Task: estimate the ωB97M-V//ωB97X-D3(BJ) result for gaseous CuCl(thf) (name: chloro(tetrahydrofuran)copper).
Answer: Cu 3d share of the orbital emptied by vertical ionization 51 %, Cl 3p share of the orbital emptied by vertical ionization 43 % and root-mean-square radius of the orbital emptied by vertical ionization 1.5 Å

Q: What does HSE06 (relaxed in HSE06) + transition-state theory with r2SCAN prefactors give for H interstitial in amorphous In-Ga-Zn-O (In:Ga:Zn = 2:1:1) (independent structural model 2 with 171 atoms) (remark: a learned potential made the glass; the activation energy is too high, to judge by measurements)?
A: The log10 of the defect's diffusivity in cm²/s (charge +1, at 100 °C) is -17.5, the log10 of the defect's diffusivity in cm²/s (charge +1, at 200 °C) is -14.1, the log10 of the defect's diffusivity in cm²/s (charge +1, at 300 °C) is -12.0 and the log10 of the defect's diffusivity in cm²/s (charge +1, at 400 °C) is -10.5.

Q: What does ωB97X-D3(BJ) give for gaseous Mo(allyl)2⁻ (quartet, anion of: bis(allyl)molybdenum) (remark: a ground state's spin is unsure)?
A: The shortest Mo-C distance (center to ligand) is 2.202 Å, the longest Mo-C distance (center to ligand) is 2.309 Å and the allyl-Mo-allyl angle is 180 degrees.

Q: What does r2SCAN+rVV10 give for yttrium-substituted HfO<sub>2</sub> in the polar oIII phase (Pca2_1, 12.5 cat.% dopant aggregated on neighboring cation sites, compensated by V_O on 3.12% of the O sublattice) (0 GPa, relaxed Hf<sub>28</sub>Y<sub>4</sub>O<sub>62</sub> supercell, single domain, 1-axis on the long axis, 3-axis on the polarization vector as defined from cubic fluorite) (remark: not checked against measurements)?
A: The elastic constant C11 is 345 GPa, the elastic constant C22 is 406 GPa, the elastic constant C33 is 400 GPa, the elastic constant C23 is 142 GPa, the elastic constant C13 is 109 GPa and the elastic constant C12 is 151 GPa.